r2SCAN gives Be₃FeOs₂ (P6₃/mmc) a formation energy of -0.1 eV per atom. r2SCAN+rVV10 predicts that TlGa5I6 (C2/m) has a formation energy of -0.3 eV per atom. r2SCAN+rVV10 predicts that Ca₃Sb₂Y (Immm) has a formation energy of -1.0 eV per atom. r2SCAN predicts that Al₃CoIr₂Zr₃ (P6̄2m) has a formation energy of -0.8 eV per atom. r2SCAN+U predicts that Ba₃Bi₂MnO₉ (P3̄m1) has a formation energy of -2.2 eV per atom. r2SCAN gives Au₃Pt₂ (R3̄m) a formation energy of 0.0 eV per atom. r2SCAN predicts that Au₂SSr₆ (Pnnm) has a formation energy of -0.9 eV per atom. r2SCAN+rVV10 predicts that BaBr₆CdCs₂ (P2₁/c) has a formation energy of -1.9 eV per atom.